DFT results

According to HSE06, LaZnAs (space group P6<sub>3</sub>/mmc) has a single-crystal elastic constant C33 of 106.5 GPa, a single-crystal elastic constant C44 of 62.93 GPa, a VRH Poisson's ratio of 0.232, a polycrystalline longitudinal elastic wave velocity v<sub>l</sub> of 4.490 km/s, a shear sound speed (polycrystalline) of 2.651 km/s and a Debye temperature from elastic constants of 309.7 K.